Crystal & Symmetry & System & Functional & Remark & Result \\
\hline
3C-SiC & F-43m & Rh on Si's site, 3C polytype, charge -1, spin 1, about Cs symmetry & r2SCAN on HSE06 geometries & the ground state is unsure & total spin population on the C atoms 0.78 electrons; total spin population on the Rh atoms 0.46 electrons; total spin population on the Si atoms 0.76 electrons \\
C & Fd-3m & Ir at a substitutional site, spin-1/2 defect with charge 0 in a roughly C_3v configuration & PBEsol on HSE06 geometries & - & total spin population on the C atoms 0.73 electrons; total spin population on the Ir atoms 0.27 electrons \\
monoclinic ZrO2 & P2_1/c & Nb replacing Zr paired with C replacing O, q = -2, S = 1/2, 4-fold coordinated O site with a mean Zr–O distance of 2.21 Å, approximate C1 symmetry & r2SCAN on HSE06 geometries & - & total spin population on the C atoms 0.00 electrons; total spin population on the Nb atoms 0.67 electrons; total spin population on the O atoms 0.18 electrons; total spin population on the Zr atoms 0.15 electrons \\